Calculated properties

Within scalar-relativistic PBE0, a free pair of neutral vanadium and lead atoms (head-on impact, CM-frame energies, lowest electronic state obtained) (remark: not checked against measurements) is found to have a distance of closest approach (at 300 eV) of 0.893 Å, a distance of closest approach (at 1000 eV) of 0.654 Å and a distance of closest approach (at 3000 eV) of 0.4683 Å.
Tetrakis(dimethylamido)hafnium adsorbed on clean (0001) surface of ruthenium (A = 1.01 nm² per cell) was studied in r2SCAN+rVV10 (remark: crowded by its periodic images), where its shortest distance from the molecule's Hf to the surface's Ru equals 2.85 Å, its shortest distance from the molecule's N to the surface's Ru equals 2.22 Å, its elongation of the molecule's most stretched Hf-N bond on adsorption equals 5 % and its net Bader charge of the adsorbed molecule equals 0.01 e.